crystal  system  theory  remark  Arrhenius activation energy E_a,des for desorption of the intact molecule, T = 400 °C [eV]  log10[k_des,mol (s⁻¹)] at 250 °C  log10[k_des,mol (s⁻¹)] at 400 °C  log10[k_des,mol (s⁻¹)] at 550 °C
a-SiO2 with a surface OH coverage of 4.1 per nm²  WCl5 adsorbed on a full inhibitor layer of bis(dimethylamino)dimethylsilane (bound by SiMe2(NMe2)2 + H* → SiC4H12N* + C2H7N; 2.1 per nm²), 1.45 nm² of surface per supercell  transition-state theory on HSE06-D3(BJ)//r2SCAN+rVV10  not checked against measurements; one patch of a glass that a learned potential made; the slab has a lower form; with estimated vibrations  0.98  7.6  9.8  11.1